formula & case & functional & remark & result \\
\hline
V_O + 2H defect close to the interface of SiO$_2$ on the polar faces of GaN & SiO$_2$/GaN interface #2 (N-polar, (000$\bar{1}$)), 1.4 Å on the amorphous SiO$_2$ side & TASK & one site in one model; the passivant doesn't stay bonded at the defect; a nearby site is lower; a lower state of another sort isn't counted; includes a wider rearrangement of the stack; the same calculation in HSE06 missed its lab check & energy of the +4/+2 transition level relative to the valence-band edge of GaN 0.74 eV \\
C on Ga's site with added H near the interface of Al2O3 on GaN(0001) & 1.3 Å inside GaN from interface 1, Al$_2$O$_3$/GaN on the (0001) Ga face & TASK & one site in one model; a metastable level in HSE06; the passivant doesn't stay bonded at the defect; its depth differs with its charge; the same calculation in HSE06 missed its lab check & energy of the +2/+1 transition level relative to the valence-band edge of GaN 2.06 eV \\